formula & system & method & min. nonbonded d(H···O), H in adsorbate, O in surface [angstrom] & largest change in d(H–H) from the free to the adsorbed molecule [angstrom] \\
\hline
H$_{2}$ adsorption on OH- and H-covered Ge(100)-2×1, one OH and one H per dimer, all OH on the same side of the row & coverage 0.78 per nm², intact & r2SCAN+rVV10 & 2.48 & 0.006 \\